Calculated properties

Formula; Case; Method; Remark; Result
near-interfacial C-site Si in the SiO₂/4H-SiC(112̄0) system; 0.3 Å into the 4H-SiC from interface 2, at a site bonded to 1 O + 3 Si; HSE06; one site in one model; "total spin moment in charge state -2 0.00 μB; minimum bond length at the Si atom (Si–Si bond), charge state -2 2.182 Å; IAO atomic charge of Si for the defect in charge state -2 -0.25 e"
interstitial H atom near the interface of a SiO₂ layer on Si(111); d = 5.3 Å from interface 2 into a-SiO₂, bonding: 1 O (q = +1), 1 Si (q = -1); HSE06; one site in one model; "total spin moment in charge state +1 0.00 μB; shortest bond length of the H atom, to O, charge state +1 0.977 Å; IAO atomic charge of H for the defect in charge state +1 0.46 e"
an O vacancy with added Cl near the interface of amorphous SiO2 on amorphous InGaZnO4; 1.3 Å into the amorphous InGaZnO4 from interface 1; HSE06; one site in one model; "total spin moment in charge state +1 0.00 μB; shortest bond length of the Cl atom, to In, charge state +1 2.521 Å; IAO atomic charge of Cl for the defect in charge state +1 -0.28 e"